First-principles data

Within r²SCAN, NbSe$_{2}$Br$_{2}$ (C2/m, #12) is found to have an electron band mass of 0.75 m_e.